Calculated properties

α-quartz SiO2 [P3221], N on O's site next to interstitial H, charge 0, atom: O with 2 Si at 1.62 Å, 2.3 Å from the defect
functional: PBEsol ΔSCF on r2SCAN geometries
remark: such values missed their lab check
binding-energy shift of the O 1s photoemission peak from its position in the defect-free material: 0.16 eV

a-InGaZnO4 obtained at a quenching rate of 270 K ps⁻¹, O atom (of a hydroxyl; neighbours Zn at 2.06 Å (which has 4 O), In at 2.11 Å (5 O), Zn at 2.26 Å (5 O); H at 0.978 Å; 0.98 Å from the defect) at interstitial H (charge +1; as a hydroxyl; nearest metals Zn at 2.2 Å, Ga at 2.4 Å, Zn at 2.6 Å, Zn at 2.7 Å and In at 2.7 Å)
functional: HSE06 ΔSCF on r2SCAN geometries
remark: a learned potential made the glass; without the cell's charged background, about 0.2 eV higher per unit of positive charge
ΔE_B(O 1s) with respect to the pristine-film O average: 1.26 eV

a-HfO2/a-InGaZnO4 stack, O atom (bonded to 1 O at 1.48 Å and 3 Hf at 2.18 to 2.66 Å; 5.3 Å from the defect's centre; 4.0 Å into the amorphous HfO2 from the interface) at an O vacancy with added 2 F (charge +2; 0.9 Å into the amorphous HfO2 from the interface) in a stack
functional: HSE06 ΔSCF
remark: atoms' shifts narrowly missed their lab check; one small model of the interface; includes a wider rearrangement of the stack; atoms move off their sites
O 1s core-level shift relative to the same atom in the defect-free structure: 3.02 eV

hydroxylated m-HfO2(-111) with terminal and bridging OH coverages of 2.3 and 2.3 nm⁻², O atom (bonded to C, and to Hf of the surface) of intact adsorbed butanal, adsorbate coverage of 0.76 per nm²
functional: r2SCAN ΔSCF on r2SCAN+rVV10 geometries
remark: not checked against measurements; a bond of the surface opens
core-level O 1s binding-energy shift (relative to O bonded to C in gaseous butanal): -2.55 eV
initial-state part of the O 1s shift (relative to O bonded to C in gaseous butanal): -0.56 eV
final-state (screening) part of the O 1s shift (relative to O bonded to C in gaseous butanal): -1.99 eV

SiO2/Si(001) (model 3), O atom (bonded to 2 Si at 1.62 Å with an angle of 135°; 2.0 Å from the defect's centre; 3.0 Å into the amorphous SiO2 from the interface) at a Si dangling bond (backed by three O) with added F (charge 0; 3.9 Å into the amorphous SiO2 from the interface) in a stack
functional: HSE06 ΔSCF
remark: atoms' shifts narrowly missed their lab check; one small model of the interface
O 1s core-level shift relative to the same atom in the defect-free structure: 0.28 eV

amorphous Al2O3 on SnO(001), O atom (bonded to 4 Sn at 2.19 to 2.25 Å; 2.9 Å into the SnO from the interface) in a stack
functional: PBEsol ΔSCF on HSE06+D3(BJ) geometries
remark: atoms' shifts narrowly missed their lab check; one small model of the interface
ΔE_B(O 1s) referenced to the average line position inside the SnO: -0.08 eV
initial-state component of the oxygen 1s chemical shift from the mean peak position inside the SnO: -0.12 eV
final-state screening component of the O 1s XPS shift from the mean line in the bulk-like region of the SnO: 0.04 eV

orthorhombic Hf0.5Zr0.5O2(100) on amorphous Al2O3, O atom (bonded to 2 Hf at 2.03 to 2.17 Å and 1 Zr at 2.12 Å; 5.8 Å into the orthorhombic Hf0.5Zr0.5O2 from the interface) in a stack
functional: r2SCAN ΔSCF on HSE06 geometries
remark: atoms' shifts narrowly missed their lab check; one small model of the interface; the alloy is an ordered stand-in
O 1s XPS chemical shift referenced to the mean line in the interior of the orthorhombic Hf0.5Zr0.5O2: -0.17 eV

amorphous InGaZnO_x (In/Ga/Zn molar ratio 2/1/1), O atom (of a hydroxyl; neighbours Ga at 1.89 Å (which has 4 O), Zn at 2.17 Å (5 O), In at 2.19 Å (5 O); H at 1.012 Å; 1.01 Å from the defect) at interstitial H (charge +1; as a hydroxyl; nearest metals Ga at 2.5 Å, In at 2.6 Å, In at 2.6 Å, Zn at 2.8 Å and In at 2.9 Å)
functional: HSE06 ΔSCF on r2SCAN geometries
remark: a learned potential made the glass; without the cell's charged background, about 0.2 eV higher per unit of positive charge
ΔE_B(O 1s) with respect to the pristine-film O average: 1.57 eV

amorphous HfO2 and amorphous SiO2 between TiN(001) electrodes with 1.7 more O per nm², O atom (bonded to 3 Hf at 2.11 to 2.13 Å; 2.7 Å from the defect's centre; 4.3 Å into the amorphous HfO2 from the electrode's outer plane) at H on O's site (2.1 Å into the amorphous HfO2 from the electrode's outer plane) in a stack
functional: r2SCAN ΔSCF
remark: atoms' shifts narrowly missed their lab check; one small model of the interface
O 1s core-level shift relative to the same atom in the defect-free structure: 0.12 eV

Ga-Zn-O in the amorphous phase (Ga:Zn at. ratio 1:1), O atom (of a hydroxyl; neighbours Ga at 1.85 Å (which has 4 O), Ga at 1.88 Å (4 O); H at 1.028 Å; 1.03 Å from the defect) at interstitial H (charge +1; as a hydroxyl; nearest metals Ga at 2.4 Å, Ga at 2.5 Å, Ga at 2.5 Å, Zn at 2.6 Å and Zn at 2.7 Å)
functional: HSE06 ΔSCF on r2SCAN geometries
remark: a learned potential made the glass; without the cell's charged background, about 0.2 eV higher per unit of positive charge
ΔE_B(O 1s) with respect to the pristine-film O average: 2.05 eV

In-Zn-O in the amorphous phase (In:Zn at. ratio 5:1), O atom (neighbours In at 2.08 Å (which has 5 O), In at 2.21 Å (6 O), In at 2.28 Å (6 O), In at 2.61 Å (5 O); 3.07 Å from the defect) at an O vacancy holding one H (charge +1; as H on metal; the missing O was bonded to 3 In; nearest metals In at 2.1 Å, In at 2.3 Å, In at 2.5 Å, In at 3.1 Å and In at 3.2 Å)
functional: HSE06 ΔSCF on r2SCAN geometries
remark: not checked against measurements; a learned potential made the glass; without the cell's charged background, about 0.2 eV higher per unit of positive charge
ΔE_B(O 1s) with respect to the pristine-film O average: -0.23 eV

In-Zn-O in the amorphous phase (In:Zn at. ratio 1:5), O atom (neighbours Zn at 1.89 Å (which has 4 O), Zn at 1.92 Å (4 O), Zn at 1.96 Å (4 O), Zn at 2.04 Å (5 O); 3.36 Å from the defect) at an O vacancy (charge +2; the missing O was bonded to 4 Zn; nearest metals Zn at 1.7 Å, Zn at 2.1 Å, Zn at 2.9 Å, Zn at 2.9 Å and Zn at 3.0 Å)
functional: r2SCAN ΔSCF
remark: not checked against measurements; a learned potential made the glass; without the cell's charged background, about 0.2 eV higher per unit of positive charge
ΔE_B(O 1s) with respect to the pristine-film O average: -0.40 eV

amorphous Al2O3 with 7.2 OH groups/nm², O atom (bonded to C, and to Al of the surface) of intact adsorbed CoCp(CO)2, adsorbate coverage of 0.90 per nm²
functional: r2SCAN ΔSCF on r2SCAN+rVV10 geometries
remark: not checked against measurements; one small patch, and a learned potential made the glass; the surface is metastable, as it has a lower form
core-level O 1s binding-energy shift (relative to O bonded to C in gaseous CoCp(CO)2): 0.19 eV
initial-state part of the O 1s shift (relative to O bonded to C in gaseous CoCp(CO)2): 1.08 eV
final-state (screening) part of the O 1s shift (relative to O bonded to C in gaseous CoCp(CO)2): -0.89 eV

amorphous InGaZnO_x (In/Ga/Zn molar ratio 1/3/6), O atom (neighbours Ga at 1.90 Å (which has 3 O), Ga at 1.90 Å (4 O), Zn at 2.01 Å (4 O); 2.37 Å from the defect) at an O vacancy (charge 0; the missing O was bonded to 1 Ga and 3 Zn; nearest metals Zn at 2.1 Å, Zn at 2.1 Å, Zn at 2.5 Å, Ga at 2.6 Å and Ga at 3.1 Å)
functional: r2SCAN ΔSCF
remark: not checked against measurements; a learned potential made the glass
ΔE_B(O 1s) with respect to the pristine-film O average: 0.43 eV

amorphous In-Zn oxide (In:Zn = 1:1), O atom (of a hydroxyl; neighbours Zn at 2.04 Å (which has 4 O), In at 2.21 Å (6 O), In at 2.25 Å (6 O); H at 1.008 Å; 1.01 Å from the defect) at interstitial H (charge +1; as a hydroxyl; nearest metals In at 2.3 Å, Zn at 2.5 Å, In at 2.6 Å, In at 2.6 Å and In at 2.9 Å)
functional: r2SCAN ΔSCF
remark: a learned potential made the glass; without the cell's charged background, about 0.2 eV higher per unit of positive charge
ΔE_B(O 1s) with respect to the pristine-film O average: 1.61 eV

a-Al2O3/a-InGaZn4O7 stack, O atom (bonded to 1 H at 0.97 Å and 2 Al at 1.87 to 1.88 Å; bonded to the added H; 2.7 Å into the amorphous Al2O3 from the interface) at an O vacancy with added 2 H (charge +4; 1.6 Å into the amorphous Al2O3 from the interface) in a stack
functional: r2SCAN ΔSCF on HSE06 geometries
remark: atoms' shifts narrowly missed their lab check; one small model of the interface; includes a wider rearrangement of the stack; atoms move off their sites; the passivant doesn't stay bonded at the defect; includes this model's interface dipole
core-level shift (CLS) of O 1s from its mean binding energy inside the pristine (defect-free) amorphous InGaZn4O7: 3.03 eV

bixbyite indium(III) oxide [Ia-3, No. 206], Mg-vacancy pair (MgIn–VO), charge +1, on the In site with 6 O at 2.13 to 2.23 Å, atom: O with 1 Mg at 2.10 Å and 3 In at 2.11 to 2.27 Å, 2.1 Å from the defect
functional: r2SCAN ΔSCF
remark: such values missed their lab check
binding-energy shift of the O 1s photoemission peak from its position in the defect-free material: 0.38 eV
O 1s BE shift due to initial-state effects, relative to the perfect lattice: 0.35 eV
final-state contribution to the O 1s core-level shift relative to the perfect crystal: 0.03 eV

a-Al2O3/a-SiO2 stack, O atom (bonded to 1 Si at 1.61 Å and 1 Al at 1.74 Å with an angle of 132°; 5.3 Å from the defect's centre; 0.5 Å into the amorphous Al2O3 from the interface) at an O vacancy (charge 0; 0.6 Å into the amorphous Al2O3 from the interface) in a stack
functional: r2SCAN ΔSCF on HSE06 geometries
remark: atoms' shifts narrowly missed their lab check; one small model of the interface
O 1s core-level shift relative to the same atom in the defect-free structure: 0.00 eV

amorphous InGaZnO_x (In/Ga/Zn molar ratio 1/1/2), O atom (of a hydroxyl; neighbours Zn at 1.98 Å (which has 5 O), Zn at 2.05 Å (4 O), In at 2.33 Å (6 O); H at 1.002 Å; 1.0 Å from the defect) at interstitial H (charge +1; as a hydroxyl; nearest metals Zn at 2.2 Å, Zn at 2.4 Å, Zn at 2.5 Å, Ga at 2.5 Å and In at 2.7 Å)
functional: HSE06 ΔSCF on r2SCAN geometries
remark: a learned potential made the glass; without the cell's charged background, about 0.2 eV higher per unit of positive charge
ΔE_B(O 1s) with respect to the pristine-film O average: 1.38 eV

amorphous InGaZnO_x (In/Ga/Zn molar ratio 2/2/1), O atom (neighbours Ga at 1.85 Å (which has 4 O), Ga at 1.85 Å (4 O), In at 2.15 Å (5 O)), quenched structure 4, no defects
functional: LAK ΔSCF on r2SCAN geometries
remark: not checked against measurements; a learned potential made the glass
ΔE_B(O 1s) with respect to the pristine-film O average: 0.36 eV

monoclinic zirconium dioxide [P2_1/c, No. 14], O-O pair (O_{i}–O_{i}), charge -2, atom: O with 3 Zr at 2.08 to 2.28 Å and 4 O at 2.40 to 2.62 Å, 2.4 Å from the defect
functional: PBEsol ΔSCF on r2SCAN geometries
remark: such values missed their lab check
O 1s core-level shift relative to the same site in the perfect crystal: -0.86 eV
O 1s binding energy minus its site-averaged value in the defect-free lattice: -1.08 eV

HfO2/SiO2/Si(001), O atom (bonded to 2 Si at 1.59 to 1.65 Å with an angle of 136°; 2.7 Å from the defect's centre; 0.6 Å into the amorphous SiO2 from the SiO2/HfO2 interface nearest the channel's upper face) at an O vacancy (charge 0; 2.7 Å into the amorphous SiO2 from the SiO2/HfO2 interface nearest the channel's upper face) in a stack
functional: PBEsol ΔSCF on HSE06 geometries
remark: atoms' shifts narrowly missed their lab check; one small model of the interface
O 1s CLS vs. the average BE in the interior of the defect-free a-SiO2 layer atop the channel: -0.20 eV
initial-state part of the O 1s shift (relative to the mean line inside the amorphous SiO2 on the channel's upper face without the defect): 0.00 eV
final-state (screening) part of the O 1s shift (relative to the mean line inside the amorphous SiO2 on the channel's upper face without the defect): -0.20 eV

monoclinic HfO2(001) slab supported on non-crystalline SiO2, O atom (bonded to 1 Si at 1.65 Å and 2 Hf at 2.11 to 2.37 Å; 1.6 Å from the defect's centre; 0.1 Å into the amorphous SiO2 from the interface) at an O vacancy with added 2 H (charge +2; 0.1 Å into the monoclinic HfO2 from the interface) in a stack
functional: PBEsol ΔSCF on HSE06 geometries
remark: atoms' shifts narrowly missed their lab check; one small model of the interface
O 1s core-level shift relative to the same atom in the defect-free structure: 0.89 eV
initial-state term of ΔE_B(O 1s) relative to the same atom in the defect-free model: 0.96 eV
final-state relaxation contribution to the O 1s BE shift vs. the same atom with no defect: -0.07 eV

zinc(II) oxide, Sn substituting for Zn (SnZn), charge +2, atom: O with 1 Sn at 1.97 Å and 3 Zn at 2.07 to 2.09 Å, 2.0 Å from the defect
functional: HSE06 ΔSCF on r2SCAN geometries
remark: such values missed their lab check
binding-energy shift of the O 1s photoemission peak from its position in the defect-free material: 1.95 eV

amorphous In-Ga-Zn oxide (In:Ga:Zn = 4:2:3), O atom (of a hydroxyl; neighbours Ga at 1.90 Å (which has 5 O), Zn at 1.96 Å (4 O); H at 0.981 Å; 0.98 Å from the defect) at interstitial H (charge -1; as a hydroxyl; nearest metals Zn at 2.4 Å, Ga at 2.5 Å, Zn at 3.0 Å, In at 3.2 Å and Ga at 3.3 Å)
functional: LAK ΔSCF on r2SCAN geometries
remark: a learned potential made the glass; it may ionize in a larger cell; metals trap two of the electrons, and in HSE06 such forms are almost never as stable as charge +1; includes a lasting rearrangement of the glass; without the cell's charged background, about 0.2 eV higher per unit of positive charge
ΔE_B(O 1s) with respect to the pristine-film O average: 1.60 eV

amorphous InGaZnO_x (In/Ga/Zn molar ratio 3/1/2), O atom (of those within 4 Å) whose 1s level changes most at an O vacancy (charge 0)
functional: HSE06 ΔSCF on r2SCAN geometries
remark: not checked against measurements; a learned potential made the glass; some sites may ionize in a larger cell; some sites include a lasting rearrangement of the glass
average O 1s chemical shift from the mean oxygen binding energy in the defect-free film (18 sites): -0.05 eV
O 1s core-level shift (CLS) from the mean O 1s BE of the defect-free film, minimum across 18 sites: -0.56 eV
shift in O 1s core-electron binding energy (ΔCEBE) from the O average of the film without defects, maximum of 18 sites: 0.60 eV
dispersion (1 s.d.) of oxygen 1s core-level shifts among 18 sites: 0.35 eV
O 1s core-level binding energy shift relative to the O average in the defect-free film, averaged over the 3 sites bonded to 3 In and 1 Zn: -0.31 eV
O 1s XPS binding-energy shift from the element's average in the defect-free film (mean over the 3 sites with a bonding environment of 1 In, 1 Ga and 2 Zn): 0.06 eV

amorphous In-Ga-Zn oxide (In:Ga:Zn = 1:2:1), O atom (neighbours Ga at 1.80 Å (which has 4 O), In at 2.05 Å (6 O), In at 2.26 Å (5 O)), defect-free, quenched sample 4
functional: r2SCAN ΔSCF
remark: not checked against measurements; a learned potential made the glass
ΔE_B(O 1s) with respect to the pristine-film O average: -0.43 eV

amorphous In-Ga-Zn oxide (In:Ga:Zn = 5:1:6), O atom (of a hydroxyl; neighbours Zn at 2.03 Å (which has 4 O), Ga at 2.08 Å (5 O), In at 2.51 Å (5 O); H at 0.978 Å; 0.98 Å from the defect) at interstitial H (charge -1; as a hydroxyl; nearest metals Zn at 2.4 Å, Ga at 2.5 Å, Zn at 2.6 Å, In at 2.8 Å and In at 3.0 Å)
functional: r2SCAN ΔSCF
remark: a learned potential made the glass; it may ionize in a larger cell; metals trap two of the electrons, and in HSE06 such forms are almost never as stable as charge +1; without the cell's charged background, about 0.2 eV higher per unit of positive charge
ΔE_B(O 1s) with respect to the pristine-film O average: 1.23 eV

ordered Hf0.5Zr0.5O2 [Pc, No. 7], N substituting for O (NO), polar orthorhombic phase, Hf and Zr in alternate (001) planes, charge +1, on the O site with 2 Hf at 2.04 to 2.13 Å and 1 Zr at 2.17 Å, atom: O with 1 N at 1.54 Å, 1 Hf at 2.03 Å and 1 Zr at 2.15 Å, 1.5 Å from the defect
functional: r2SCAN ΔSCF
remark: such values missed their lab check
O 1s core-level shift relative to the same site in the perfect crystal: 1.90 eV
O 1s binding energy minus its site-averaged value in the defect-free lattice: 1.68 eV
O 1s BE shift due to initial-state effects, relative to the same lattice site in the pristine bulk: 1.98 eV
final-state contribution to the O 1s core-level shift relative to the same site in the perfect crystal: -0.08 eV

a-HfO2/a-Al2O3 stack, O atom (bonded to 2 Hf at 1.93 to 1.95 Å with an angle of 149°; 5.7 Å from the defect's centre; 4.8 Å into the amorphous HfO2 from the interface) at an O vacancy (charge 0; 1.7 Å into the amorphous HfO2 from the interface) in a stack
functional: PBEsol ΔSCF on HSE06 geometries
remark: atoms' shifts narrowly missed their lab check; one small model of the interface
O 1s core-level shift relative to the same atom in the defect-free structure: 0.13 eV
initial-state term of ΔE_B(O 1s) relative to the same atom in the defect-free model: 0.09 eV
final-state relaxation contribution to the O 1s BE shift vs. the same atom with no defect: 0.04 eV

amorphous In-Ga-Zn oxide (In:Ga:Zn = 1:1:4), O atom (neighbours Ga at 1.85 Å (which has 4 O), Zn at 1.96 Å (3 O), Zn at 1.99 Å (3 O), Zn at 1.99 Å (4 O); 2.73 Å from the defect) at an O vacancy holding one H (charge +1; as H on metal; the missing O was bonded to 1 Ga and 3 Zn; nearest metals Ga at 1.7 Å, Zn at 1.9 Å, Zn at 2.5 Å, Zn at 2.6 Å and Zn at 3.2 Å)
functional: LAK ΔSCF on r2SCAN geometries
remark: not checked against measurements; a learned potential made the glass; includes a lasting rearrangement of the glass; without the cell's charged background, about 0.2 eV higher per unit of positive charge
ΔE_B(O 1s) with respect to the pristine-film O average: 0.22 eV

amorphous Hf0.5Zr0.5O2 on amorphous SiO2, O atom (bonded to 3 Hf at 2.00 to 2.19 Å; 4.4 Å into the amorphous Hf0.5Zr0.5O2 from the interface) in a stack
functional: PBEsol ΔSCF on HSE06 geometries
remark: atoms' shifts narrowly missed their lab check; one small model of the interface
O 1s BE shift (reference: mean peak position inside the amorphous Hf0.5Zr0.5O2 film): -0.35 eV
O 1s binding-energy shift in the initial-state approximation, referenced to the mean line inside the amorphous Hf0.5Zr0.5O2 layer: -0.45 eV
final-state contribution to the O 1s core-level shift relative to the mean line inside the amorphous Hf0.5Zr0.5O2: 0.10 eV